At the HSE06 at r2SCAN's lattice level, Be_i-Ca_Ga in wurtzite gallium nitride [P63mc] (charge +1, C1 but nearly Cs symmetry) (remark: further local modes may be missing) shows a d_min(Be–N) at the defect of 1.589 Å.